We ran SevenNet-0 (machine-learned potential) on Ni2 Sb1 Sc1 (Fm-3m, No. 225) and found that its elastic stiffness c11 is 133.4 GPa, its elastic stiffness c12 is 141.0 GPa and its elastic stiffness c44 is 46.19 GPa.
When Pb3 S4 Zn1 (P-43m, No. 215) is calculated with MACE-MPA-0 (machine-learned potential), the elastic stiffness c11 is 43.77 GPa, the elastic stiffness c12 is 34.08 GPa and the elastic stiffness c44 is -8.14 GPa.
When beta-zirconium (Im-3m, No. 229) is calculated with PET-OMat-S (machine-learned potential) (remark: doubtful: the cell is unstable against strain in DFT), the elastic stiffness c11 is 58.29 GPa, the elastic stiffness c12 is 85.67 GPa and the elastic stiffness c44 is 32.18 GPa.
When Co2Au2CuSb (P-6m2) is calculated with SevenNet-l3i5 (machine-learned potential), the elastic stiffness c11 is 225.9 GPa, the elastic stiffness c12 is 168.3 GPa, the elastic stiffness c13 is 115.9 GPa, the elastic stiffness c33 is 163.4 GPa and the elastic stiffness c44 is -28.61 GPa.
When Ag2 Ga1 In1 Se4 (I-4, No. 82) is calculated with SOGGA, the elastic stiffness c11 is 47.43 GPa, the elastic stiffness c12 is 41.95 GPa, the elastic stiffness c13 is 9.34 GPa, the elastic stiffness c33 is 19.92 GPa and the elastic stiffness c44 is -0.79 GPa.
When Bi1 Fe1 Ga2 O6 (R3, No. 146) (in the BiIn$_2$FeO$_6$ lattice) is calculated with r²SCAN, the elastic stiffness c11 is 72.05 GPa, the elastic stiffness c12 is 64.92 GPa, the elastic stiffness c13 is -24.36 GPa, the elastic stiffness c33 is -222.3 GPa, the elastic stiffness c44 is -2.24 GPa and the highest spin magnetic moment among all atomic sites is 3.945 μ_B.
When AsSeBr (P3m1) is calculated with PET-OMat-S+D3(BJ) (machine-learned potential), the elastic stiffness c11 is 63.60 GPa, the elastic stiffness c12 is 19.19 GPa, the elastic stiffness c13 is -0.34 GPa, the elastic stiffness c33 is 3.73 GPa and the elastic stiffness c44 is -0.62 GPa.
We ran PET-OMat-S (machine-learned potential) on Ca1 Ge1 Li2 Se4 (I-42m, No. 121) (in the Li$_2$PbGeSe$_4$ lattice) and found that its elastic stiffness c11 is 58.70 GPa, its elastic stiffness c12 is 13.73 GPa, its elastic stiffness c13 is 28.51 GPa, its elastic stiffness c33 is 20.85 GPa and its elastic stiffness c44 is 17.24 GPa.